Calculations on Y2BiSc3O9 (P63cm) with DFT (r2SCAN) yield a bulk modulus B0 of 153 GPa.

With r2SCAN+rVV10, we obtain for SiSeS (Pna21) a bulk modulus B0 of 29 GPa.